r2SCAN+SOC run on MgZrZn₂ intermetallic (P4/mmm), (110)-oriented surface, slab thickness = 8.7 Å finished: DOS within ~0.2 eV of EF = 0.611 states/eV per atom
HSE run on Bi₂Si₃O₉ (P6₃/m), Sb substitutional on Bi, substituted fraction x = 1/4 finished: unit cell dimension a = 6.882 Å, c = 9.539 Å, average distance from the dopant site to its 3 nearest neighbors = 2.007 Å, change in average atomic volume = -0.208 %
HSE run on francium scandium silver chloride (Fr₂ScAgCl₆) (Fm3̄m) finished: Voigt–Reuss–Hill shear modulus = 8.45 GPa, Young's modulus E in the Hill approximation = 22.80 GPa, stiffness matrix element C11 = 32.42 GPa, stiffness matrix element C12 = 21.38 GPa, stiffness matrix element C44 = 11.25 GPa, Poisson's ratio (Hill) = 0.348
r2SCAN+rVV10 run on Ni₂Ge₃O₈ (C2/m), (100)-oriented surface, slab thickness = 9.4 Å finished: maximum spin magnetic moment on a single atom = 1.680 Bohr magnetons
DFT-LDA run on CuI (P-3m1), sheet, 1 layer finished: electron affinity χ = 3.10 eV [observed: CuI (F-43m): electron affinity = 3 eV]
r2SCAN+SOC run on Y₂Pt₄InAl intermetallic (P3̄m1), (101̄0)-oriented surface, slab thickness = 7.7 Å finished: workfunction = 3.86 eV
optB88-vdW run on nickel vanadium sulfide (NiV₂S₄) (P1̄), Ti substitutional on vanadium, substituted fraction x = 1/10 finished: DOS within ~0.4 eV of EF = 0.732 states/eV per atom
r2SCAN+D3(BJ) run on AsP₂S₆ (P3̄1m) finished: DOS within ~0.4 eV of EF = 0.330 states/eV per atom, Voigt–Reuss–Hill shear modulus = 22.32 GPa, Young's modulus E in the Hill approximation = 57.22 GPa, ΔH_mix relative to AsS₂ (P3̄m1) and PS₂ (P3̄m1) = -16.53 meV per atom, Poisson's ratio (Hill) = 0.281
r2SCAN+D3(BJ)-ATM run on indium aluminum arsenide (InAl₃As₄) (P4̄m2), neutral As vacancy (site 5 of 5), 32 atoms per supercell finished: calculated maximum bandgap in the neighbourhood of the Fermi energy = 0.521 eV, calculated energy gap between occupied and unoccupied states = 0.000 eV
r²SCAN run on MgCd2Te3 (Cmc21), (110) surface, 9.0 Å film finished: calculated minimum direct band gap = 2.430 eV
GGA-PBEsol run on magnesium zirconium oxide (Mg₂ZrO₄) (C2/m), (010)-oriented surface, slab thickness = 8.3 Å finished: surface energy σ = 1.48 J/m2
HSE run on Pb2SSe (Cm), neutral Pb vacancy (site 2 of 6), 36-atom cell, from the pure elements (remark: doubtful: it includes the strain energy of another functional's geometry) finished: formation energy = 2.61 eV
BLYP run on SrMg₄ intermetallic (I4/m), (110)-oriented surface, slab thickness = 20.3 Å (remark: doubtful: it includes the strain energy of another functional's geometry) finished: surface energy σ = 0.34 J/m2
r²SCAN run on InGa₅N₅Sb (P3m1), neutral F at an interstitial site, 36 atoms per supercell, pure elements as reference finished: formation energy = -3.90 eV
r²SCAN run on Ga₃Al₄P₂As₅ (R3m), Sn substitutional on As (site 1 of 5), substituted fraction x = 1/15 finished: unit cell dimension a = 3.978 Å, c = 68.64 Å, average distance from the dopant site to its 4 nearest neighbors = 2.572 Å, change in average atomic volume = 1.236 %
HSE run on HgZn₇S₇Te (Pm), Cl substitutional on S (site 4 of 7), with 14.3% chlorine finished: calculated maximum bandgap in the neighbourhood of the Fermi energy = 0.495 eV, calculated energy gap between occupied and unoccupied states = 0.000 eV
r²SCAN run on Al₂SiO₅ (Cmcm) finished: orientationally averaged effective hole mass (harmonic average) = 2.045 mₑ
r²SCAN run on V₇Fe₆ intermetallic (R3̄m) (remark: doubtful) finished: DOS within ~0.4 eV of EF = 0.929 states/eV per atom, DOS spin polarization near EF = 8.56 %, Voigt–Reuss–Hill shear modulus = 96.05 GPa, Young's modulus E in the Hill approximation = 244.7 GPa, stiffness matrix element C11 = 353.5 GPa, stiffness matrix element C12 = 127.0 GPa
r2SCAN+D3(BJ)+SOC run on Mg₁₂PtIn₃ intermetallic (P4/mmm) finished: DOS within ~0.4 eV of EF = 0.392 states/eV per atom
r²SCAN run on Mn2NiO8 (P-3), sheet, 2 layers finished: ionization energy = 8.14 eV
GGA-PBEsol run on magnesium mercury zinc telluride (MgHg₂Zn₂Te₅) (R3m) (remark: doubtful: the gap is so narrow that the bands may be inverted) finished: electron effective mass m* = 0.03 mₑ
r2SCAN+D3(BJ) run on manganese cobalt oxide (MnCoO₄) (C2/m), 2D sheet, 1L finished: formation energy = -1.44 eV atom⁻¹
GGA-PBEsol run on epsilon-TiO, Nb substitutional on Ti (3-fold site), substituted fraction x = 1/18 (remark: doubtful: the average over energy may be far from the value at the Fermi level itself, and can even change the other way) finished: DOS within ~0.4 eV of EF = 0.412 states/eV per atom
GGA-PBEsol run on VW intermetallic (P4/nmm), (001)-oriented surface, slab thickness = 12.2 Å finished: DOS within ~0.2 eV of EF = 1.317 states/eV per atom
HSE run on calcium yttrium arsenide (CaY₂As₂) (P4/mbm), (100)-oriented surface, slab thickness = 11.6 Å (remark: doubtful: it includes the strain energy of another functional's geometry) finished: surface energy σ = 1.35 J/m2
HSE run on LaCuIn₂ intermetallic (Cmcm), (001)-oriented surface, slab thickness = 10.9 Å finished: calculated bandgap energy = 0.00 eV
r2SCAN+rVV10 run on strontium niobium oxide (Sr₂NbO₄) (I4/mmm), Zr substitutional on Nb, substituted fraction x = 1/5 finished: energy of substitution = -2.32 eV
GGA-PBEsol run on Y₃Cu₂Zn₄ intermetallic, film with its surfaces parallel to the (001) planes, thickness ≈ 8 Å, indices referred to the ordered cell finished: DOS within ~0.2 eV of EF = 0.959 states/eV per atom
mBEEF run on UPd2S4 (C2/c) finished: maximum spin magnetic moment on a single atom = 2.073 Bohr magnetons
HSE run on CaPb₂SnTeS₃ (Pm) finished: orientationally averaged effective hole mass (harmonic average) = 0.113 mₑ, ΔH_mix relative to CaPb₂SnTe₄ (P2/m) and CaPb₂SnS₄ (P2/m) = 20.40 meV per atom
optB86b-vdW run on NiAs-type IrSn (P6₃/mmc), Zr substitutional on Sn, with 12.5% zirconium finished: DOS within ~0.4 eV of EF = 0.491 states/eV per atom
r²SCAN run on scandium molybdenum silicide (Sc₂MoSi₂) (P4/mbm), Lu substitutional on Sc, substituted fraction x = 1/12 finished: energy of substitution = 0.21 eV